DFT-LDA run on 2H-WTe2 (P63/mmc), sheet, 1 layer finished: electron affinity = 3.68 eV
DFT (r2SCAN) run on Sn2CGe (Pmn21), (100) surface, 7.8 Å film finished: electron affinity = 4.13 eV
DFT (PBEsol) run on hexagonal Y2Sc2Si3 (yttrium scandium silicide) (P-6m2), (11-20) surface, 4.7 Å slab finished: electron affinity = 3.43 eV
WC run on cubic MgO (magnesium oxide) (Fm-3m), (001) surface, 6.3 Å slab finished: electron affinity = 1.64 eV; vs expt.: MgO (rocksalt, Fm-3m): electron affinity 0.85 eV (300 K)